| formula | space group | system | theory | remark | result | measured |
|---|---|---|---|---|---|---|
| tetragonal ordered Hf0.75Zr0.25O2 | P-4m2, no. 115 | (001) biaxial strain, ε = +2.4% | GGA-PBE | doubtful | hole conductivity effective mass (directional harmonic mean) 1.408 m₀ | - |
| RuO4 | C2/c | at 2 GPa | r2SCAN+D3(BJ) | doubtful | hole conductivity effective mass (directional harmonic mean) 1.969 m₀ | - |
| orthorhombic Hf3 N2 O3 | Cmcm, no. 63 | - | vdW-DF-cx | - | hole conductivity effective mass (directional harmonic mean) 0.913 m₀ | - |
| orthorhombic Hg1 Mg1 Te3 Zn1 | Imm2, no. 44 | (001) biaxial strain, ε = -1% | SCAN | - | hole conductivity effective mass (directional harmonic mean) 0.199 m₀ | - |
| monoclinic MnWO4 (manganese tungsten oxide) | P2/c, no. 13 | - | GGA-PBEsol | - | hole conductivity effective mass (directional harmonic mean) 0.860 m₀; highest spin moment of any atom 4.229 μ_B | ordered moment = 4.42 μB (for Mn) |
| Ge2ZrSnO6 | R3m | -1% biaxial strain in the (10-10) plane | LAK | doubtful | hole conductivity effective mass (directional harmonic mean) 2.133 m₀ | - |
| rhombohedral HfGeO4 (hafnium germanate) | R-3m, no. 166 | lattice parameters set to HfZrO4 values | r²SCAN | - | hole conductivity effective mass (directional harmonic mean) 0.998 m₀ | - |
| triclinic Ag1 As4 Lu1 O12 | P-1, no. 2 | - | GGA-PBEsol | doubtful | hole conductivity effective mass (directional harmonic mean) 2.303 m₀ | - |
| orthorhombic Ag2O3 (silver sesquioxide) | Fdd2, no. 43 | ε_[001] = +2.4%, uniaxial | GGA-PBE | - | hole conductivity effective mass (directional harmonic mean) 3.500 m₀; energy relative to the unstrained structure 0.480 meV/atom; σ (uniaxial, tension positive) 0.675 GPa | - |
| tetragonal ordered Al0.2Ga0.8As | I-4, no. 82 | - | revTPSS | - | hole conductivity effective mass (directional harmonic mean) 0.130 m₀ | - |
| tetragonal Ge1 O8 Si1 Zn4 | I-4, no. 82 | - | GGA-PBE | doubtful | hole conductivity effective mass (directional harmonic mean) 2.757 m₀ | - |
| orthorhombic Ge1 Mg1 O2 | Cmc2_1, no. 36 | - | GGA-PBE | - | hole conductivity effective mass (directional harmonic mean) 0.989 m₀ | - |
| hexagonal ordered Cd0.8Hg0.2S | P6_3mc, no. 186 | - | PBE+D3 | - | hole conductivity effective mass (directional harmonic mean) 0.374 m₀ | - |
| B-ditantalum pentoxide | C2/c, no. 15 | - | GGA-PBEsol | - | hole conductivity effective mass (directional harmonic mean) 3.870 m₀ | - |
| BiVO4 | Cmmm | - | mBJ | - | hole conductivity effective mass (directional harmonic mean) 0.242 m₀ | - |
| tetragonal Ba3 Sn2 | P4_32_12, no. 96 | ε_[001] = -0.5%, uniaxial | mBJ | - | hole conductivity effective mass (directional harmonic mean) 0.875 m₀ | - |
| Zn2Ga3AlO8 | R-3m | +0.75% biaxial strain in the (0001) plane | GGA-PBEsol | doubtful | hole conductivity effective mass (directional harmonic mean) 2.078 m₀ | - |
| trigonal Ga4 S2 Se1 Te1 | P3m1, no. 156 | (0001) plane strained biaxially by +1.6%, remaining dimensions unchanged | PBE+D3(BJ) | doubtful: the gap is so narrow that the bands may be inverted | hole conductivity effective mass (directional harmonic mean) 0.251 m₀ | - |
| tetragonal O8 Pb2 Te1 W1 | I-4, no. 82 | - | GGA-PBEsol | doubtful | hole conductivity effective mass (directional harmonic mean) 1.502 m₀ | - |
| Ga2TeSe | - | sheet | r2SCAN+D3(BJ) | - | hole conductivity effective mass (directional harmonic mean) 0.205 m₀ | - |
| AuBS2 | I-42d | on the lattice of AgBS2 | GGA-PBE | - | hole conductivity effective mass (directional harmonic mean) 0.714 m₀ | - |
| trigonal S2 Se1 Zn3 | P3m1, no. 156 | (0001) biaxial strain, ε = +1.5% | r²SCAN | - | hole conductivity effective mass (directional harmonic mean) 0.429 m₀; energy relative to the unstrained structure 4.038 meV/atom; half-trace of the in-plane stress tensor (compression negative) 2.164 GPa | - |
| trigonal La1 Lu1 O6 Y2 | P3m1, no. 156 | - | GGA-PBE | - | hole conductivity effective mass (directional harmonic mean) 1.216 m₀ | - |
| trigonal Hg1 Pb1 S8 Zn6 | P3m1, no. 156 | lattice parameters set to CdHgZn6S8 values | PBE+D3(BJ) | - | hole conductivity effective mass (directional harmonic mean) 0.501 m₀ | - |
| CsCl-type caesium bromide | Pm-3m, no. 221 | pressure: 4 GPa | SCAN | - | hole conductivity effective mass (directional harmonic mean) 0.926 m₀ | - |
| tetragonal ordered Ge0.1Si0.9 | I-4m2, no. 119 | - | PW91 | - | hole conductivity effective mass (directional harmonic mean) 0.195 m₀ | - |
| tetragonal ordered MgS0.5Se0.5 | P4/mmm, no. 123 | - | DFT-LDA | - | hole conductivity effective mass (directional harmonic mean) 0.399 m₀ | - |
| tetragonal Al1 N2 Y1 | P4/mmm, no. 123 | - | DFT-LDA | - | hole conductivity effective mass (directional harmonic mean) 0.230 m₀ | - |
| rhombohedral Al1 As1 P1 Y1 | R3m, no. 160 | - | GGA-PBE | - | hole conductivity effective mass (directional harmonic mean) 0.398 m₀ | - |
| rhombohedral Mn1 O3 Zr1 | R3c, no. 161 | (0001) biaxial strain, ε = -1% | r²SCAN | doubtful | hole conductivity effective mass (directional harmonic mean) 5.889 m₀ | - |
| GeSi2O6 | C2 | +0.5% biaxial strain in the (100) plane | AM05 | doubtful | hole conductivity effective mass (directional harmonic mean) 3.572 m₀ | - |
| monoclinic Cd1 Hg1 Mg2 Te4 | Cm, no. 8 | (001) biaxial strain, ε = -1.5% | GGA-PBEsol | - | hole conductivity effective mass (directional harmonic mean) 0.225 m₀; energy relative to the unstrained structure 2.313 meV/atom; half-trace of the in-plane stress tensor (compression negative) -0.716 GPa | - |